Simulation summary

| Crystal | Symmetry | Method | Ba 5p PDOS per atom integrated over occupied states | E_F-referenced center of mass of the occupied Ba 5p partial DOS [eV] | Pd 4d PDOS per atom integrated over occupied states | E_F-referenced center of mass of the occupied Pd 4d partial DOS [eV] | Ag 4d PDOS per atom integrated over occupied states | E_F-referenced center of mass of the occupied Ag 4d partial DOS [eV] |
|---|---|---|---|---|---|---|---|---|
| AgPd₂Ba | R3̄m | r2SCAN meta-GGA | 6.0 | -13.76 | 9.6 | -2.38 | 9.8 | -4.60 |